Calculated properties

α-cristobalite SiO2(101) with 4.9 single silanols per nm², band of the Mo-N stretch of N bonded to C and Mo (mixed with the C-N stretch of N bonded to C and Mo; rock of CH3 bonded to C; one mode per cell) at the reacting site after the step O-H* + Mo(NtBu)2(NMe2)2 → O-Mo(NtBu)2(NMe2)* + HNMe2, 1.6 nm² cell / r2SCAN+rVV10 (remark: not checked against measurements; the product may have lower forms) / IR intensity per cell from the dynamic dipole normal to the surface: 4.8 km/mol